Calculated properties

Q: What does HISS give for ordered Ta0.5Nb0.5S2 [#160] (superlattice with a 2 + 2 repeat)?
A: The calculated band gap is 0.0 eV.

Q: What does r²SCAN give for bcc W?
A: The calculated band gap is 0.0 eV.
In the lab, it shows a band gap of 0 eV (a metal, no gap).

Task: estimate the GGA-PBEsol result for Cu2CrSbTe4 [#166] (superlattice with a 2 + 2 repeat).
Answer: formation energy 0.2 eV/atom

Task: estimate the HSE result for Co3Ni3Pt2 [#47] (superlattice with a 1 + 1 repeat).
Answer: calculated band gap 0.0 eV

Q: What does DFT-LDA give for PtAu5 [#123]?
A: The density of states within about 0.4 eV of the Fermi level is 0.406 states/eV per atom.

Q: What does GGA-PBEsol give for MgHfZr [#10] (superlattice with a 1 + 1 repeat)?
A: The density of states within about 0.4 eV of the Fermi level is 0.760 states/eV per atom, the shear modulus (Hill average) is 47.58 GPa, the Young's modulus (Hill average) is 118.2 GPa, the Poisson's ratio (Hill average) is 0.242, the longitudinal speed of sound in a polycrystal is 4.381 km/s and the transverse speed of sound in a polycrystal is 2.555 km/s.

Q: What does DFT-LDA give for TiVB2 [#11] (superlattice with a 4 + 4 repeat)?
A: The density of states within about 0.4 eV of the Fermi level is 0.460 states/eV per atom.

Q: What does rev-vdW-DF2 give for AlGaB2N3Sb [#160] (superlattice with a 2 + 2 repeat)?
A: The volume is 12 Å³/atom.

Q: What does DFT-LDA give for La2Ni2Sn2SiGe [#38] (superlattice with a 1 + 1 repeat) (remark: doubtful: it includes the strain energy of another functional's geometry)?
A: The formation energy is -0.8 eV/atom.

Task: estimate the GGA-PBEsol result for SrCaMg2Cu4 [#123] (superlattice with a 1 + 1 repeat).
Answer: volume 19 Å³/atom

Q: What does GGA-PBEsol give for Sc4SbAsS2 [#166] (superlattice with a 1 + 1 repeat)?
A: The formation energy is -1.6 eV/atom.

Task: estimate the vdW-DF-cx result for MnCu2Ag2ZnAl2 [#99] (superlattice with a 1 + 1 repeat) (remark: doubtful: it includes the strain energy of another functional's geometry).
Answer: formation energy -0.1 eV/atom

Q: What does r²SCAN+rVV10 give for a sheet of SnAt2 (two layers, turned 180°, At over At)?
A: The electron affinity is 3.8 eV.

Q: What does r²SCAN+SOC give for Nb2Ir2SiGe [#187]?
A: The volume is 15 Å³/atom.

Task: estimate the GGA-PBEsol result for Hf2Ga [#140].
Answer: formation energy -0.4 eV/atom

Q: What does LDA (VWN) give for FeCoPt6 [Fm-3m] (1 + 1 superlattice)?
A: The net magnetic moment is 0.8 μB/atom.